DFT results

We ran PBE+D3(BJ) on BiSbTe3 in No. 160 and found that its cell length a is 4.322 Å, its unit-cell parameter c is 29.98 Å, its calculated density is 7.331 g/cm3 and its mean nearest-neighbour distance is 3.058 Å. We ran DFT-LDA on CeOs4P12 in Im-3 and found that its cell length a is 8.008 Å, its calculated density is 8.230 g/cm3 and its mean nearest-neighbour distance is 2.357 Å. Measurements on CeOs4P12 (Im-3) find a = 8.063 Å (filled skutterudite, LaFe4P12 type). When MnCr3Si4 in No. 146 is calculated with DFT-LDA, the cell length a is 6.375 Å, the unit-cell parameter c is 7.758 Å, the calculated density is 5.898 g/cm3, the mean nearest-neighbour distance is 2.265 Å, the shortest center-to-vertex distance in the Cr coordination polyhedron is 2.278 Å and the longest Cr bond length in the first coordination shell is 2.776 Å. When Co3Pt2PdO6 in No. 12 (P = 16 GPa) is calculated with r2SCAN meta-GGA, the cell length a is 4.783 Å, the cell parameter along the b axis is 8.285 Å, the unit-cell parameter c is 6.087 Å, the calculated density is 10.97 g/cm3, the mean nearest-neighbour distance is 1.891 Å and the shortest center-to-vertex distance in the Co coordination polyhedron is 1.864 Å.